Q: What does PBEsol give for rhombohedral ordered GaP0.5Sb0.5 (R3m, No. 160) (under biaxial strain of -2.4% in the (0001) plane)?
A: The volume is 23 Å³ per atom.

Q: What does rVV10 give for monoclinic ordered HfSnSe2.5S1.5 (Cm, No. 8)?
A: The bulk modulus is 34 GPa.

Task: estimate the PBEsol result for tetragonal cadmium zinc telluride CdZn5Te6 (P-4m2, No. 115).
Answer: volume 29 Å³ per atom

Q: What does r2SCAN give for triclinic BeAg2GeTe3Se (P1, No. 1) (under biaxial strain of +3% in the (001) plane) (remark: without LO-TO splitting)?
A: The top optical phonon is 452 cm⁻¹.

Task: estimate the HSE06 result for K2Li2TiSe4 (C222) (+0.75% shear strain between [100] and [001]).
Answer: calculated smallest direct gap 2.703 eV

Task: estimate the TASK result for SrRuO3 (I4/mcm) (+1% biaxial strain in the (110) plane, other dimensions held).
Answer: net moment 0.4 μB per atom
In experiments on unstrained SrRuO3 (orthorhombic), the saturation moment per atom is 0.28 μB (low temperature).

Q: What does rSCAN give for cubic intermetallic VPt (Pm-3m, No. 221)?
A: The net moment is 1.3 μB per atom.

Q: What does optB88-vdW give for orthorhombic Sb4Se3 (Pnma, No. 62)?
A: The calculated band gap is 1.2 eV.

Q: What does PBEsol give for rhombohedral osmium aluminum chloride OsAlCl6 (R-3m, No. 166) (remark: not the ground state)?
A: The energy of formation is -0.9 eV per atom.

Task: estimate the r²SCAN+D3(BJ)-ATM+SOC result for In5GaAs2Bi4 (C2).
Answer: energy of formation -0.1 eV per atom

Task: estimate the r2SCAN result for orthorhombic In4GaP3Bi2 (Imm2, No. 44).
Answer: volume 29 Å³ per atom

Q: What does r²SCAN+D3(BJ) give for CuAlTe2 (Pm) (at 0.5 GPa)?
A: The lowest optical phonon at the zone centre (negative if imaginary) is 19.72 cm⁻¹.